First-principles data

1. monoclinic hafnia in P21/c, Ti interstitial, net spin 0 μB at charge +4 and 1 μB at charge +3: HISS (remark: the host also self-traps holes; such barriers missed their lab check, and real ones can be far lower) height of the crossing point above the initial-state minimum in the configuration coordinate diagram, hole capture at q = +3 0.17 eV, Marcus barrier for hole capture in charge state +3 0.14 eV
2. rock salt AlN with La on 8.33% of the cation sites, stress-free, one quasi-random Al44La4N48 cell: HSE06 on r2SCAN+rVV10 geometries (remark: the same calculation in r2SCAN+rVV10 missed its lab check) total energy difference with respect to the wurtzite phase 430.7 meV per formula unit
3. polar Pca2₁ phase of ZrO2 with 3.12 cat.% Ca and compensating vacancies on 1.56% of O sites, stress-free, one quasi-random Zr31CaO63 cell, uniform polarization reversal through the tetragonal structure: r2SCAN+rVV10 saddle-point volume per cation site 34.09 Å^3, calculated band-gap energy (at the transition state) 4.21 eV
4. amorphous In-Zn oxide (In:Zn = 1:1), O atom (neighbours In at 2.09 Å (which has 4 O), In at 2.12 Å (5 O), In at 2.19 Å (6 O), Zn at 2.30 Å (5 O); 2.5 Å from the defect) at interstitial H (charge -1; as H on metal; nearest metals In at 2.0 Å, In at 2.0 Å, Zn at 2.8 Å, In at 2.9 Å and In at 3.8 Å): LAK ΔSCF on r2SCAN geometries (remark: not checked against measurements; a learned potential made the glass; usually not the lowest form at this charge; without the cell's charged background, about 0.2 eV higher per unit of positive charge) core-electron binding energy shift ΔCEBE of O 1s from the O mean in the defect-free film -0.51 eV
5. vapor-phase oxidative addition (OA) step Rh(CH2CHCH2)(CO)2 + Si2H6 → Rh(CH2CHCH2)(SiH3)2(CO)2: transition-state theory with Eckart tunneling on r2SCAN-D4//ωB97X-D3(BJ) (remark: the same calculation in ωB97M-V missed its lab check on rates; may be far slower at low pressure) log₁₀[k∞(100 °C)/(cm³ molec⁻¹ s⁻¹)] -19.1, log₁₀[k∞(200 °C)/(cm³ molec⁻¹ s⁻¹)] -18.2, log₁₀[k∞(300 °C)/(cm³ molec⁻¹ s⁻¹)] -17.6, log₁₀[k∞(400 °C)/(cm³ molec⁻¹ s⁻¹)] -17.2
6. monoclinic (P21/c) Hf0.5Zr0.5O2, stress-free, one quasi-random Hf16Zr16O64 cell: r2SCAN+rVV10 shortest pseudocubic lattice parameter 5.109 Å, intermediate pseudocubic lattice constant 5.208 Å, maximum pseudocubic lattice parameter 5.275 Å
7. bare NiSi (010) substrate (Pnma axes, b < a, c), Si atom (bonded to H and 3 C) of intact adsorbed SiHMe3, coverage 0.89 per nm²: RPBE ΔSCF on r2SCAN+rVV10 geometries (remark: its lab check passed, but had no case like this; the thin slab distorts; the surface is metastable, as it has a lower form) Fermi-referenced Si 2p3/2 XPS binding energy calibrated to a single measured peak 100.44 eV, Si 2p3/2 binding energy shift relative to the substrate peak 0.77 eV
8. gaseous BiF2, name: bismuth difluoride: ωB97M-V//ωB97X-D3(BJ) (remark: a ground state's spin is unsure) ΔE_relax (anion, neutral geometry → anion geometry) -0.10 eV